## tetragonal Co-Pd compound Co₃Pd₅ [P4/mmm], ε_biax = +3% in the (001) plane
DFT (LDA) results
DOS near E_F (about ±0.2 eV): 1.168 states/eV per atom
spin polarisation of the electronic states near the Fermi level: -74.56 %
maximum local spin moment: 1.965 Bohr magnetons
MAE (positive for easy axis): -0.089 meV/atom
magnetocrystalline anisotropy energy per unit volume (positive values favor an easy axis): -1.089 MJ/m³
atomic orbital magnetic moment (most magnetic element): 0.097 Bohr magnetons

## orthorhombic Sc-Zr-Cu-Al compound ScZr₂Cu₃Al₃ [Amm2]
PBEsol+SOC results
DOS near E_F (about ±0.2 eV): 0.567 states/eV per atom